DFT results

Compound & System & Theory & Remark & Potential energy relative to the slab at rest and the projectile at infinity [eV] \\
\hline
dimerized Si(100) (2×1) with a single Cl chemisorbed on every dimer atom & one impact of a neutral 50 eV Ar atom, incident along the normal, on a line that passes 1.91 Å from Si 1.2 Å below the top and 0.14 Å from Si 2.5 Å below the top, slab at 0 K, at the moment of the greatest force on the projectile & RPBE on r2SCAN geometries & not checked against measurements; one trajectory, not a mean & 25.09 \\
bare W(100) slab & one impact of a neutral 25 eV He atom, incident along the normal, on a line that passes 1.18 Å from W at the top and 1.37 Å from W 1.5 Å below the top, slab at 0 K, at the moment of the greatest force on the projectile & PBEsol on r2SCAN geometries & not checked against measurements; one trajectory, not a mean & 19.56 \\
bare Pt(111) & one impact of a neutral 14.3 eV Xe atom, incident at 45° from the normal, on a line that passes 1.72 Å from Pt at the top and 1.99 Å from Pt at the top, slab at 0 K, at the moment of the greatest force on the projectile & DFT (r2SCAN) & not checked against measurements; one trajectory, not a mean & 3.75 \\